Simulation summary

r²SCAN predicts that Al2Ga3Zn3 (P-1) has an elastic constant (C45) of -4.0 GPa, an elastic constant (C46) of -5.5 GPa and an elastic constant (C56) of -0.7 GPa.
r²SCAN gives YBS3 (P21/c) an elastic constant (C11) of 80.4 GPa, an elastic constant (C12) of 47.3 GPa, an elastic constant (C13) of 43.1 GPa, an elastic constant (C22) of 100 GPa, an elastic constant (C23) of 45.9 GPa and an elastic constant (C33) of 95.6 GPa.
r2SCAN+rVV10 gives La2BaS4 (Cmcm) an elastic constant (C44) of 24.1 GPa, an elastic constant (C55) of 18.9 GPa and an elastic constant (C66) of 36.9 GPa.
r²SCAN predicts that Sr4Mg3Ir2 (C2/m) has an elastic constant (C44) of 17.5 GPa, an elastic constant (C55) of 11.7 GPa, an elastic constant (C66) of 25.6 GPa, an elastic constant (C15) of -2.2 GPa, an elastic constant (C25) of -4.1 GPa and an elastic constant (C35) of 2.8 GPa.
r²SCAN predicts that Sc4Ru2RhSn (R-3m) has an elastic constant (C11) of 203 GPa, an elastic constant (C12) of 108 GPa, an elastic constant (C13) of 89.1 GPa, an elastic constant (C33) of 214 GPa, an elastic constant (C44) of 54.6 GPa and an elastic constant (C14) of -13.9 GPa.
r²SCAN predicts that In2SrBa6 (C2/m) has an elastic constant (C44) of 9.5 GPa, an elastic constant (C55) of 3.0 GPa, an elastic constant (C66) of 11.1 GPa, an elastic constant (C15) of 0.0 GPa, an elastic constant (C25) of -0.9 GPa and an elastic constant (C35) of 0.5 GPa.
r²SCAN gives Zn3Au2PtHf3 (P-62m) an elastic constant (C11) of 222 GPa, an elastic constant (C12) of 118 GPa, an elastic constant (C13) of 137 GPa, an elastic constant (C33) of 163 GPa and an elastic constant (C44) of 82.8 GPa.
r²SCAN gives AgMg2Sr8 (C2/m) an elastic constant (C46) of 1.3 GPa.